First-principles data

Q: What does r2SCAN give for an O atom (bonded to 3 Ga; 3.97 Å from the defect) at an O vacancy holding one H (charge +1; as H on metal; the missing O was bonded to 3 Ga; nearest metals Ga at 1.7 Å, Ga at 1.9 Å, Ga at 2.3 Å, Ga at 3.0 Å and Ga at 3.7 Å) in amorphous Ga2O3 (remark: not checked against measurements; a learned potential made the glass; without the cell's charged background, about 0.2 eV higher per unit of positive charge; with the core hole its sign may differ)?
A: The initial-state O 1s binding energy relative to the average for oxygen in the defect-free film is 0.46 eV and the initial-state chemical shift of the O 1s XPS binding energy from the same atom's defect-free value is 0.09 eV.

Q: What does PBE0-D3(BJ)//ωB97X-D3(BJ) give for the gas-phase formation of Mo(CH2CHCH2)3(NH2NH) and CH3CHCH2 from Mo(CH2CHCH2)4 and N2H4 by protonolysis (remark: the same calculation in ωB97M-V missed its lab check on transition metals' reaction enthalpies)?
A: The ΔHr(T = 298 K) is -45.5 kJ mol⁻¹.

Task: estimate the LAK on r²SCAN geometries result for an In atom (bonded to 6 O; to 5 O without the defect; 3.39 Å from the defect) at an O vacancy holding two H (charge 0; as two H on metals; the missing O was bonded to 4 In; nearest metals In at 2.2 Å, In at 2.2 Å, In at 2.2 Å, In at 2.4 Å and In at 3.7 Å) in amorphous In-Ga oxide (In:Ga = 3:1) (remark: such values missed their lab check, which had only other elements; a learned potential made the glass).
Answer: ¹¹⁵In nuclear quadrupole coupling constant (C_Q) 294 MHz

Task: estimate the PBEsol result for As on a Si site at the Si-terminated NiSi2(111)/O-terminated α-quartz SiO2(0001) coincidence interface (A = 0.88 nm² per solute, coincidence lattice of 7:4 surface meshes, azimuthal rotation 19.1°, SiO2 strained by 2.4% and 2.4%) (remark: not checked against measurements; an idealized interface, with no sites tried inside the SiO2; the partner has distorted).
Answer: solute binding energy at the most stable site relative to a substitutional site in bulk NiSi2, negative if bound -1.00 eV

Task: estimate the r²SCAN+rVV10 result for a Pca2_1 ZrO2 (100) slab in vacuum (6 cation layers) (polar axis c, 1×2 cell, bare, doped with 1 N for O and 1 F for O per 51 Å² cell, dopants in the second cation layer) (remark: not checked against measurements; the doped film is only metastable).
Answer: shortest fluorine–nitrogen distance 2.91 Å and mean Δ(bond vector) far from dopants 0.02 Å

Q: What does r2SCAN give for an O atom (bonded to 1 In and 3 Zn; 2.94 Å from the defect) at an O vacancy with one H 3.7 Å away (charge -1; as H on metal; the missing O was bonded to 2 In and 2 Zn; the metals nearest to the vacant site are Zn at 1.8 Å, In at 2.0 Å, Zn at 2.3 Å, In at 2.7 Å and In at 3.4 Å) in a-InGaZnO (In:Ga:Zn = 5:1:6) (remark: not checked against measurements; a learned potential made the glass; it may ionize in a larger cell; metals trap two of the electrons, and in HSE06 such forms are almost never as stable as charge +1; without the cell's charged background, about 0.2 eV higher per unit of positive charge; with the core hole its sign may differ)?
A: The initial-state O 1s binding energy relative to the average for oxygen in the defect-free film is -0.34 eV and the initial-state chemical shift of the O 1s XPS binding energy from the same atom's defect-free value is -0.47 eV.

Task: estimate the LAK on r²SCAN geometries result for an O atom (bonded to 2 In and 2 Zn at 2.04 to 2.22 Å) in amorphous In-Ga-Zn oxide (In:Ga:Zn = 1:1:4) (defect-free, quenched sample 5) (remark: such values missed their lab check; a learned potential made the glass).
Answer: oxygen-17 quadrupolar coupling C_Q -2.54 MHz

Q: What does r2SCAN give for an O atom (bonded to 3 In; 2.73 Å from the defect) at interstitial H (charge -1; as H on metal; nearest metals Ga at 1.5 Å, Ga at 2.5 Å, Ga at 2.7 Å, In at 2.9 Å and In at 3.2 Å) in a-InGaZnO (In:Ga:Zn = 2:3:1) (remark: not checked against measurements; a learned potential made the glass; usually not the lowest form at this charge; without the cell's charged background, about 0.2 eV higher per unit of positive charge; with the core hole its sign may differ)?
A: The initial-state O 1s binding energy relative to the average for oxygen in the defect-free film is -0.29 eV and the initial-state chemical shift of the O 1s XPS binding energy from the same atom's defect-free value is 0.04 eV.

Q: What does r2SCAN give for Co diffusion along the Σ13 (31-40)[0001] symmetric tilt grain boundary in hcp Ru (remark: this method missed its lab check)?
A: The segregation energy from the Ru lattice interior, most stable bulk site as reference (negative = stable segregation) is -0.63 eV.

Task: estimate the LAK with a full core hole on r²SCAN geometries result for an O atom (neighbours Ga at 1.88 Å (which has 4 O), In at 2.01 Å (4 O), Zn at 2.05 Å (4 O)) in amorphous InGaZnO4 of low density (5.53 g/cm³) (defect-free, quenched sample 7, 1 eV broadening, energy scale calibrated to ZnO's measured peak) (remark: such values missed their lab check; a learned potential made the glass).
Answer: position of the 5th of 5 absorption peaks at the O K edge 544.5 eV

Q: What does LDA on r²SCAN+rVV10 geometries give for a ferroelectric o-phase (Pca21) Hf0.5Zr0.5O2 (001) layer between two grounded Ti-terminated TiN (111) contacts (8 cation planes thick, ordered alloy, rock-salt TiN strained to fit the film, abrupt single-domain model, polarization counted from cubic fluorite, with 1/2 O removed and 1/2 N added for each outermost cation at its top interface, polarized toward the top interface) (remark: not checked against measurements; the film became distorted at an interface; the reference film became distorted at an interface)?
A: The shift in the top-electrode electron injection barrier, referenced to the stoichiometric interface is 0.10 eV.

Q: What does r²SCAN+rVV10 give for EtSH adsorbed on bare amorphous Al2O3 (adsorbed as the whole molecule, 0.90 per square nanometre) (remark: not checked against measurements; one small patch, and a learned potential made the glass; at best metastable, as a reacted form is lower in r2SCAN+rVV10)?
A: The E_ads (negative for stable adsorption) is -1.22 eV.